First-principles data

compound; space group; system; method; dNN(Ar–B) at q = 0 [angstrom]
h-BN; P63/mmc; interstitial Ar; DD-RSH-CAM; 2.55